With DLPNO-CCSD(T)/CBS//B3LYP-D4 plus ωB97M-V/SMD solvation, we obtain for the aqueous oxidation of the Si-Si bond of Si(SiH3)2F-SiH3 (a cluster model of silicon) by HO2⁻ (3 further explicit waters, etchant at 1 mol/L, multistep oxidation) (remark: this method missed its lab check; no saddle was found, so a constrained structure stands in for it) a Gibbs energy of the first transition state relative to the separated reactants (Si-O forms, 25 °C) of 28.2 kJ/mol.
Calculations on the gas-phase reaction BCl2(O2CH) → BCl2 + O2CH with ωB97M(2)//PBE0-D3(BJ) (remark: not checked against measurements) yield a bond dissociation enthalpy at 298 K of 546.1 kJ/mol.
Calculations on the Σ9 (552)/(-1-12)[1-10] asymmetric tilt grain boundary in bcc Fe with RPBE (remark: not checked against measurements) yield a work of separation of 3.19 J/m².
With RPBE//rev-vdW-DF2, we obtain for the surface reaction CCHCHCC(CHC)CHO_ads → CCHCCHO_ads + CCHCHC_ads over Ru(10-15) (remark: not checked against measurements) a reaction energy (each species adsorbed separately) of -0.80 eV.
Calculations on a Zn atom (neighbours O at 1.93, 1.97, 2.05 and 2.11 Å; H at 1.73 Å; nearest metal In at 3.16 Å; 1.73 Å from the defect) at interstitial H (charge 0; as H on metal; nearest metals Zn at 1.7 Å, Zn at 2.7 Å, Zn at 2.8 Å, Ga at 2.9 Å and Zn at 3.0 Å) in amorphous InGaZnO4 with LAK on r2SCAN geometries (remark: a learned potential made the glass; this form is never the stable one in HSE06) yield a net s spin on the atom (in its PAW sphere) of -0.001 electrons, a net p spin on the atom (in its PAW sphere) of 0.006 electrons and a net d spin on the atom (in its PAW sphere) of 0.089 electrons.
Calculations on the (11-20)-oriented 180° domain wall in MgTe with the wurtzite structure ((11-20) armchair IDB, ε<sub>xx</sub> = ε<sub>yy</sub> = +3% with z ∥ c) with r2SCAN meta-GGA (remark: not checked against measurements) yield a wall energy of 57.1 mJ/m², a barrier for the whole wall to move one step of 67.2 mJ/m² and a change in polarization across the wall of 79.7 μC/cm².
With HSE06 on r2SCAN geometries, we obtain for a Zn atom (bonded to 4 O; 2.37 Å from the defect) at interstitial H (charge +1; as a hydroxyl; nearest metals Zn at 2.2 Å, Zn at 2.4 Å, Zn at 2.5 Å, Ga at 2.5 Å and In at 2.7 Å) in amorphous In-Ga-Zn oxide (In:Ga:Zn = 1:1:2) (remark: such values missed their lab check; a learned potential made the glass) a quadrupole coupling C_Q of ⁶⁷Zn of 26.7 MHz.
Calculations on the reaction SiH3CH3* → SiH2CH3* + H* on Co/Si-terminated CoSi(100) with rev-vdW-DF2 (remark: this method missed its lab check; it probably has a faster way to split) yield an activation barrier from the adsorbed reactant of 0.20 eV and an energy of the transition state relative to the gas-phase reactant of -1.01 eV.
With LC-ωPBE-D3(BJ)/SMD//B3LYP-D4 with no outer waters, we obtain for the aqueous conversion of [Cu(C3H4N2)2]⁺ (linear, singlet, ligand bound by 2 ring N, protonated at ring N ×2) to [Cu(C3H4N2)2(H2O)]⁺ (T-shaped, singlet, ligand bound by 2 ring N, protonated at ring N ×2) (balanced by liquid water; ligand, in any protonation state: pyrazole) (remark: not checked against measurements) a standard Gibbs energy change at 25 °C of 11.8 kJ/mol.
Calculations on the reaction Al(dmae)* + Hdmae(g) → Al(dmae)2* + H* (on O) (dmae = 2-dimethylaminoethoxide) at a top Al atom (originally bonded to 3 O) on unmodified α-Al<sub>2</sub>O<sub>3</sub>(0001) surface (1.37 nm² supercell) with HSE06-D3(BJ)//r2SCAN+rVV10 (remark: not checked against measurements; crowded by its periodic images) yield a reaction energy of the ligand's uptake of -3.41 eV.
Calculations on Al(CH<sub>2</sub>CHCH<sub>2</sub>)I* → AlI* + CH<sub>2</sub>CHCH<sub>2</sub>* on Al/Ni-terminated NiAl(110) with harmonic transition-state theory on rev-vdW-DF2 (remark: this method missed its lab check on barriers; the saddle has no imaginary mode on a rigid slab) yield a log10 of the forward rate constant in s⁻¹ (200 °C) of 7.5, a log10 of the forward rate constant in s⁻¹ (300 °C) of 8.2, a log10 of the forward rate constant in s⁻¹ (400 °C) of 8.7 and a log10 of the backward rate constant in s⁻¹ (300 °C, per site at unit coverages) of 10.9.
With rev-vdW-DF2, we obtain for substitutional Mo on the Se sublattice next to an adjacent V_Se in the same Se sublayer of unsupported monolayer 2H-MoSe<sub>2</sub> (remark: not checked against measurements) a formation energy when neutral (from bcc Mo and solid Se) of 6.95 eV, a formation energy when neutral (Mo-rich) of 5.10 eV and a formation energy when neutral (Se-rich) of 8.79 eV.
With B3LYP-D4/C-PCM with no outer waters, we obtain for the aqueous species MoO<sub>3</sub>(C<sub>2</sub>H<sub>4</sub>NO<sub>2</sub>)(C<sub>2</sub>H<sub>5</sub>NO<sub>2</sub>)⁻ (distorted octahedral, singlet, ligand bound by 1 amine N and 2 carboxyl O, protonated at amine N; ligand, in any protonation state: glycinate) a shortest bond length from Mo to the ligand's carboxyl O of 2.172 Å, a longest bond length from Mo to the ligand's carboxyl O of 2.392 Å, a bond length from Mo to the ligand's amine N of 2.320 Å, a shortest bond length from Mo to oxo of 1.730 Å and a longest bond length from Mo to oxo of 1.764 Å.
Calculations on the reaction [CO2]H* + RuO4 → [CO2]ORuO2(OH)* at a full inhibitor layer of HCOOH (bound by HCOOH + NH2* → CHO2* + NH3; 4.3 per nm²) on amorphous Si<sub>3</sub>N<sub>4</sub> with 4.3 NH<sub>2</sub> and 4.3 NH per 100 Å² of surface (surface cell area 1.16 nm²) with rev-vdW-DF2//r2SCAN+rVV10 (remark: not checked against measurements; its edge-sharing tetrahedra may be unusually reactive; one patch of a glass that a learned potential made; the slab has a lower form) yield a transition-state energy (relative to the separated reactants) of 0.32 eV, an activation barrier (from the adsorbed state) of 0.76 eV and a reaction energy (from the separated reactants to the adsorbed products) of -1.80 eV.
Calculations on the gas-phase electron-impact dissociative ionization SnFI<sub>3</sub> + e⁻ → F⁺ + SnI<sub>3</sub> + 2e⁻ with ωB97M-V//ωB97X-D3(BJ) (remark: not checked against measurements) yield a thermochemical threshold energy at 0 K of 21.90 eV.
Calculations on a defect pair of a gallium monovacancy and aluminum on the gallium site in GaN (gallium nitride) (charge -2, spin 1/2, about C1 symmetry, nucleus: Ga with 4 N at 1.92 to 1.97 Å, 1.92 Å from the atom with the most spin) with HSE06 hybrid DFT (remark: the isotropic part lacks core polarization) yield an isotropic ⁶⁹Ga hyperfine coupling a of -103 MHz and an axial ⁶⁹Ga hyperfine coupling b (A∥ = a + 2b) of 1.13 MHz.
Calculations on the decomposition of chemisorbed or physisorbed Hf(NH)I to surface-bound HfNI and H on Hf/N-terminated HfN(100) with harmonic transition-state theory on RPBE//rev-vdW-DF2 (remark: the program warned about an electronic state; the barrier may be too low, as DFT didn't follow the whole path) yield a log10 of the forward rate constant in s⁻¹ (200 °C) of 2.2, a log10 of the forward rate constant in s⁻¹ (300 °C) of 4.1, a log10 of the forward rate constant in s⁻¹ (400 °C) of 5.3 and a log10 of the backward rate constant in s⁻¹ (300 °C, per site at unit coverages) of 6.1.
With a mean-field microkinetic model on optB88-vdW//rev-vdW-DF2 (worse than guessing on published processes), we obtain for Mo(N(CH<sub>3</sub>)<sub>2</sub>)4/SiH<sub>3</sub>CH<sub>3</sub> thermal ALD of Mo<sub>3</sub>Si on Si-terminated Mo<sub>3</sub>Si(110) (doses: 10 Pa for 2 s then 100 Pa for 10 s, with 5 s purges) (remark: this model missed its lab check; growth from the precursor alone may be false; the model has no sink for the precursor's carbon, so any that stays limits growth; saturation is unsure, as dense layers rebuild the surface; no growth of Mo3Si, with solid C favoured; that may be false, as this functional puts deposition too far uphill; the precursor alone deposits more if its residues can form a compound; not yet steady) a net Mo growth per cycle (100 °C) of 0.00 atoms/nm², a net Si growth per cycle (100 °C) of 0.0055 atoms/nm², a net Mo growth per cycle (200 °C) of 0.00 atoms/nm² and a net Si growth per cycle (200 °C) of 0.018 atoms/nm².
Calculations on gaseous MoH(O)(BH2O)I2 with ωB97X-D3(BJ) yield a dipole moment of 1.41 D.
Calculations on the gas-phase reaction SnMe3(SiMe3) → SnMe3 + SiMe3 with ωB97M(2)//PBE0-D3(BJ) yield a bond dissociation enthalpy at 298 K of 288.6 kJ/mol.
With r2SCAN+rVV10, we obtain for Al(acac)3 adsorbed on bare Cu(111) (coverage 0.67 per nm², intact) a net Bader charge on the adsorbate of -0.10 e and a work function change on adsorption of -1.72 eV.
With r2SCAN with HSE06 band edges + a polaron self-interaction correction, we obtain for tin on the silicon site in quartz (silica) (P3<sub>2</sub>21, No. 154) (at the chemical-potential limit giving the lowest formation energy, Δμ(Sn) = 0 eV, Δμ(Si) = -3.45 eV (elemental references)) (remark: not converged with the cell's size; not checked against measurements) a formation energy with Fermi level at valence band top (charge +1) of 0.71 eV.
With PBE0-D3(BJ)/SMD//B3LYP-D4, we obtain for the aqueous cleavage of the Si-O bond of Si(OH)-O at a bridgehead of the cage Si(OSiH2O)3SiH (a cluster model of SiO2) by acid hydrolysis with H3O⁺ (plus 3 explicit H2O, etchant conc. 1 M, proceeding associatively) (remark: this method missed its lab check; the change with temperature is unreliable; probably too high, as the hydronium must stay beside the bond) a log10 of the Eyring rate per bond in s⁻¹ (80 °C, 1 mol/L of etchant) of -2.5 and a log10 of the Eyring rate per bond in s⁻¹ (160 °C, 1 mol/L of etchant) of -1.7.
With ωB97M-V/SMD//B3LYP-D4, we obtain for H<sub>3</sub>O⁺-assisted cleavage of the Hf–N bond in Hf(OH)<sub>3</sub>-NHHf(OH)<sub>3</sub> (a model cluster for the oxidized hafnium nitride surface) by HF in water (microsolvated by 3 additional H2O, c(preassociated etchant) = 1 mol/L, entering ligand first adds to the metal center) (remark: this method missed its lab check; no saddle was found, so a constrained structure stands in for it; includes the metal's uptake of water; the metal may hold too few waters; forms with a further bridge, which can be much lower, were left out) a Gibbs energy of the second transition state relative to the separated reactants (Hf-N breaks, 25 °C) of -178.8 kJ/mol.